Computed values

| Crystal | Symmetry | Case | Method | Result |
|---|---|---|---|---|
| MoSSe | - | atomically thin sheet, biaxially strained in plane by +3% | GFN1-xTB (tight binding) | strain-induced change in total energy 17.16 meV per atom; mean in-plane stress (σxx + σyy)/2 (negative in compression) 2.736 N/m |
| Hf3ZrO8 | Cmmm | at 10 GPa | optB88-vdW | calculated energy band gap 3.63 eV |